When orthorhombic scandium oxychloride (Pmmn) (at 300 K) is calculated with r2SCAN+rVV10, the median mean free path (MFP) of heat-conducting phonons is 15 nm, the median vg (heat carriers) is 3.4 km s⁻¹ and the median lifetime of heat-carrying phonons is 4.4 ps.
We ran HSE06 + spin-orbit coupling on electrons as charge carriers in orthorhombic Sc2TeSe2 (Immm) and found that its maximum power factor per unit relaxation time (PF/τ) at room temperature is 14 ×10¹⁰ W/(m K² s), its maximum power factor per unit relaxation time (PF/τ) at 600 K is 35 ×10¹⁰ W/(m K² s) and its maximum power factor per unit relaxation time (PF/τ) at 900 K is 62 ×10¹⁰ W/(m K² s).
We ran r2SCAN on RbLuO2 (R-3m) and found that its phonon contribution to the Helmholtz free energy (T = 50 K) is 45 meV per atom, its phonon contribution to the Helmholtz free energy (T = 100 K) is 42 meV per atom, its phonon contribution to the Helmholtz free energy (T = 200 K) is 27 meV per atom, its phonon contribution to the Helmholtz free energy (T = 298 K) is 3 meV per atom, its phonon contribution to the Helmholtz free energy (T = 600 K) is -112 meV per atom and its phonon contribution to the Helmholtz free energy (T = 1000 K) is -321 meV per atom.
We ran r2SCAN on orthorhombic bismuth fluoride (at 300 K) and found that its lattice thermal conductivity along the a axis within a single 100 nm grain is 2.0 W/m-K, its κL along b in a single 100 nm grain is 1.8 W/m-K and its c-axis lattice thermal conductivity of a single 100 nm grain is 1.3 W/m-K.
We ran HSE06 + spin-orbit coupling on holes in AgInP2Se6 (P-31c) and found that its Seebeck coefficient S at T = 900 K and doping concentration 1e+18 cm⁻³ is 762 uV/K, its Seebeck coefficient S at T = 900 K and doping concentration 1e+19 cm⁻³ is 567 uV/K, its Seebeck coefficient S at T = 900 K and doping concentration 1e+20 cm⁻³ is 369 uV/K and its Seebeck coefficient S at T = 900 K and doping concentration 1e+21 cm⁻³ is 176 uV/K.
We ran r2SCAN on rhombohedral KZn4AsP2 (R-3m) (at 300 K) and found that its frequency at 50% cumulative lattice thermal conductivity is 57 cm-1 and its frequency at 90% cumulative lattice thermal conductivity is 140 cm-1.
When rhombohedral sodium lutetium sulfide (R-3m) (at 600 K) is calculated with r2SCAN, the lattice thermal conductivity (kL) is 2.1 W/m-K, the isotopically pure κph is 2.1 W/m-K, the lattice thermal conductivity of a polycrystal with 100 nm grains is 1.7 W/m-K, the phononic thermal diffusivity is 1.1 mm²/s, the constant-volume heat capacity is 1.88 MJ/(m³ K) and the heat-capacity-weighted anharmonic linewidth (% of frequency) is 4.6.
We ran r2SCAN + spin-orbit coupling on holes in LaTeCl (P4/nmm) (remark: The undoped crystal's own electrons and holes change the coefficient by 10 μV/K or more up to 10¹⁹ per cm³ at 900 K, and the second set's often at heavier doping and lower temperature too. Those values hang on the gap, and on giving electrons and holes the same relaxation time. r2SCAN usually makes a gap too narrow. HSE06 gives these bands a gap of 0.89 eV) and found that its Seebeck coefficient S at T = 600 K and doping concentration 1e+18 cm⁻³ is 583 uV/K, its Seebeck coefficient S at T = 600 K and doping concentration 1e+19 cm⁻³ is 392 uV/K, its Seebeck coefficient S at T = 600 K and doping concentration 1e+20 cm⁻³ is 206 uV/K and its Seebeck coefficient S at T = 600 K and doping concentration 1e+21 cm⁻³ is 64 uV/K.
When orthorhombic Ba4SrS5 (Immm) (at 600 K) is calculated with r2SCAN+rVV10, the frequency at 50% cumulative lattice thermal conductivity is 35 cm-1 and the frequency at 90% cumulative lattice thermal conductivity is 92 cm-1.
We ran r2SCAN and HSE06 on Bi2Cu5B4O14 (P-1) and found that its frequency of the highest polar LO mode is 1421 cm-1.
We ran r2SCAN on cubic Tm4RhIn (F-43m) and found that its frequency-pressure slope of the highest phonon mode is 2.8 cm-1/GPa, its Gruneisen parameter of the highest phonon mode is 1.30, its lowest Grüneisen parameter among modes from 50 cm-1 upward is 0.6 and its bulk modulus is 71 GPa.
When Heusler Ni2NbSn is calculated with r2SCAN (remark: has imaginary modes; without LO-TO splitting), the highest optical phonon frequency at Γ is 188 cm-1.
We ran r2SCAN on Tl2Ni3Se4 (Fmmm) and found that its average phonon frequency is 135 cm-1, its equivalent Debye temperature for the first phonon frequency moment is 259 K, its largest phonon band gap is 20 cm-1, its ZPVE is 25.1 meV per atom and its specific heat at constant volume at 298 K is 0.237 kJ/(kg K).
We ran HSE06 + spin-orbit coupling on hole-type charge carriers in orthorhombic barium indate (Ima2) and found that its maximum power factor per unit relaxation time (PF/τ) at room temperature is 7.0 ×10¹⁰ W/(m K² s), its maximum power factor per unit relaxation time (PF/τ) at 600 K is 13 ×10¹⁰ W/(m K² s) and its maximum power factor per unit relaxation time (PF/τ) at 900 K is 18 ×10¹⁰ W/(m K² s).
When monoclinic Ba2Co(BO3)2 (C2/m) (at 600 K) is calculated with r2SCAN+U, the κL along a is 1.5 W/m-K, the phonon thermal conductivity along b is 1.6 W/m-K and the lattice thermal conductivity along the c axis is 1.1 W/m-K.
When MnFe(PO4)2 (Pmc21) is calculated with r2SCAN+U and HSE06, the ν of the strongest IR band is 896 cm-1, the integrated IR intensity (strongest peak) is 1802 km/mol, the combined IR intensity of all vibrational modes is 11964 km/mol and the frequency of the highest polar LO mode is 1227 cm-1.